Computed values

| Compound | Symmetry | Case | Functional | ²⁷Al quadrupolar coupling constant [MHz] | Integrated spin magnetization in the atom's Voronoi volume [electrons] |
|---|---|---|---|---|---|
| AlN (aluminium nitride) | - | gallium substitutional on aluminum complexed with a nitrogen interstitial, charge +2, spin 1/2, about C1 symmetry, nucleus: Al with 4 N at 1.83 to 1.95 Å, 2.79 Å from the atom with the most spin | DD-PBE0 on HSE06 geometries | 18.3 | 0.034 |
| alpha-Al2O3 | R-3c | C on O's site next to Y on Al's site, charge +3, spin 1/2, about C1 symmetry, nucleus: Al with 5 O at 1.83 to 1.99 Å and 1 C at 2.19 Å, 2.19 Å from the atom with the most spin | PBEsol on HSE06 geometries | 5.39 | 0.025 |